First-principles data

According to PET-OMat-S (machine-learned potential), Hf3C2N in I4/mmm has a K0 of 245 GPa.